| Formula | Symmetry | Case | Method | Result |
|---|---|---|---|---|
| La5Ru3Ga2 | I213 | - | DFT (r2SCAN) | electron–phonon coupling constant λ 0.77; share of the total EPC constant due to the three lowest-frequency phonon branches 10 %; superconducting critical temperature Tc 3.5 K; anisotropic superconducting transition temperature 3.7 K; McMillan superconducting critical temperature 3.8 K; Allen–Dynes Tc 3.9 K |
| SrMgSF2 | No. 99 | - | hybrid DFT (HSE06) | clamped-ion dielectric permittivity ε(∞) 3.01; RI 1.73; optical anisotropy Δn 0.104; reflectivity below the band gap 0.072; electronic contribution to the polarizability 8.35 Å³ per formula unit |
| Bi2SeS2 | No. 166 | mobile holes (h⁺) | HSE06 + spin-orbit coupling | Seebeck coefficient (1e+18 cm⁻³ doping, 300 K) 572 μV K⁻¹; Seebeck coefficient (1e+19 cm⁻³ doping, 300 K) 383 μV K⁻¹; Seebeck coefficient (1e+20 cm⁻³ doping, 300 K) 222 μV K⁻¹; Seebeck coefficient (1e+21 cm⁻³ doping, 300 K) 75 μV K⁻¹ |
| CuAl3P2Se2 | No. 115 | - | DFT (r2SCAN) | average linear thermal expansion coefficient at 300 K 5.9 10⁻⁶/K; linear thermal expansivity α averaged over the range 300–1000 K 6.7 10⁻⁶/K; direction-averaged linear thermal expansivity at 300 K from a full quasi-harmonic calculation 6.0 10⁻⁶/K; mode-averaged Grüneisen parameter ⟨γ⟩ at T = 300 K 0.82; rate of pressure rise with temperature at constant volume at 300 K 1.4 MPa/K; zero-point volume expansion 0.49 % of volume |